Simulation summary

crystal	symmetry	theory	remark	bulk modulus B0 [GPa]	expt.
wurtzite HgTe	-	PET-OMAD-S (machine-learned potential)	-	38	HgTe (zincblende, F-43m): bulk modulus 43 GPa
Ta8Ag	I4/mmm	DFT (PBEsol)	-	201	-
monoclinic K2Li2PbO4	No. 12	SevenNet-l3i5 (machine-learned potential)	-	56	-
TaAl6	I4/mmm	MACE-MPA-0 (machine-learned potential)	-	105	-
tetragonal La2PdN2	No. 139	DFT (PBEsol)	-	120	-
thortveitite-type Sc2Si2O7	-	SevenNet-l3i5 (machine-learned potential)	-	160	-
rhombohedral BaCaBiBr	No. 166	PET-MAD-S 1.6 (machine-learned potential)	-	27	-
trigonal Ba3TaNbTiO9	No. 156	SevenNet-l3i5 (machine-learned potential)	-	151	-
tetragonal SrRuNiSi2	No. 119	DFT (PBEsol)	-	98	-
Pt5Se3S	P1	PET-MAD-S 1.6 (machine-learned potential)	-	139	-
monoclinic Rb2ZnAsH	No. 11	PET-OMat-S (machine-learned potential)	-	17	-
tetragonal Fe3Co4	No. 139	MACE-MPA-0 (machine-learned potential)	-	206	-
rhombohedral KLi2Au3P2	No. 166	SevenNet-0+D3(BJ) (machine-learned potential)	doubtful: the cell is unstable against strain in DFT	43	-
tetragonal Ac4Cd4AsP3O4	No. 107	SevenNet-0 (machine-learned potential)	-	77	-
Zr3RuRh2	P-3m1	PET-OMAD-S (machine-learned potential)	-	173	-
SrLaCuTe3	P21/m	PET-OMat-S (machine-learned potential)	-	34	-
FrAt	Pm-3m	PET-MAD-S 1.6 (machine-learned potential)	-	6	-
orthorhombic MgLa2Co2	No. 71	MACE-MPA-0 (machine-learned potential)	doubtful: it relaxed to a cell whose proportions differ from the given one's by over 8%	45	-
trigonal Cs2PbF6	No. 164	DFT (PBEsol)	-	22	-
tetragonal MgHfBi	No. 129	DFT (PBEsol)	-	69	-
tetragonal La2RhNiB2N2	No. 115	DFT (PBEsol)	-	176	-
monoclinic Cd3SSeTe	No. 9	DFT (PBEsol)	-	49	-
orthorhombic Cs3RbCa2H8	No. 38	MACE-MPA-0+D3(BJ) (machine-learned potential)	-	24	-
tetragonal TiNb2TaC4	No. 123	MACE-MPA-0 (machine-learned potential)	-	326	-